{"compound": "face-centered cubic Al(110) on tetragonal BAsO₄(100)", "method": "r²SCAN+rVV10 with HSE06 band edges", "remark": "this method failed a lab check: a barrier's change between two metals on one substrate", "Schottky barrier height for electrons [eV]": 0.862, "Schottky barrier height for holes [eV]": 5.88}
{"compound": "rhombohedral MoS₂(0001)/cubic GaAs(110) stack", "method": "r²SCAN+rVV10", "W_sep [J/m²]": 0.259, "shortest nearest-neighbour distance across the interface [Å]": 3.41, "interface dipole (ID) [eV]": 0.152}
{"compound": "TiN(001)/Ta-terminated Ta₂N(101̄1)", "method": "r²SCAN+rVV10", "W_sep [J/m²]": 2.87, "adhesion energy Wad (capped at twice the metal's surface energy) [J/m²]": 2.87, "contact angle (CA) [deg]": 52.5, "film–substrate separation [Å]": 1.81}
{"compound": "face-centered cubic Al(110)/cubic CuBr(110) stack", "method": "r²SCAN+rVV10", "shortest nearest-neighbour distance across the interface [Å]": 2.40, "interface dipole (ID) [eV]": -0.581}
{"compound": "Pnnm FeAs2(101) on I4/mmm Ba2SnO4(001)", "method": "r²SCAN+rVV10 with HSE06 band edges", "valence band offset ΔEv (positive if lower in the substrate) [eV]": 2.67, "conduction band offset ΔEc (positive if lower in the substrate) [eV]": -0.432}
{"compound": "ZnS(001)–Yb₃Ge₅ interface", "method": "r²SCAN with HSE06 band edges", "remark": "this method failed a lab check: a barrier's change between two contacts on one III–V crystal; this method failed a lab check: a barrier's change between two nitrides or other such compounds on Si or Ge", "Schottky barrier height for electrons [eV]": 0.525, "Schottky barrier height for holes [eV]": 2.83}
{"compound": "amorphous Al₀.₈Ca₀.₂O₁.₀₂N₀.₂₅ gate dielectric on GaN", "method": "r²SCAN with hybrid band edges", "remark": "a learned potential made the glass; this method failed a lab check: barrier for electrons", "conduction band offset ΔEc (positive if lower in the semiconductor) [eV]": 2.10}
{"compound": "Im-3m Na(100) on P63/mmc Pt2Si3(10-10), fit 2", "method": "r²SCAN+rVV10", "W_sep [J/m²]": 1.52, "shortest nearest-neighbour distance across the interface [Å]": 2.95, "contact potential difference V_CPD [eV]": -2.33}